First-principles data

## a-InGaZnO4 obtained at a quenching rate of 270 K ps⁻¹, In atom (bonded to 6 O; 3.65 Å from the defect) at an O vacancy (charge 0; the missing O was bonded to 2 In and 1 Ga; nearest metals In at 1.7 Å, In at 2.1 Å, Ga at 2.4 Å, Ga at 3.1 Å and Ga at 3.4 Å)
HSE06 on r2SCAN geometries results
remark: such values missed their lab check, which had only other elements; a learned potential made the glass; the structure isn't a minimum in HSE06
¹¹⁵In C_Q: -190 MHz

## amorphous mixed oxide of indium, gallium and zinc in the atomic proportions 2:1:1, In atom (bonded to 6 O; 3.44 Å from the defect) at interstitial H (charge +1; as a hydroxyl; nearest metals In at 2.4 Å, In at 2.5 Å, Ga at 2.6 Å, In at 2.8 Å and In at 3.0 Å)
HSE06 on r2SCAN geometries results
remark: such values missed their lab check, which had only other elements; a learned potential made the glass
¹¹⁵In C_Q: 334 MHz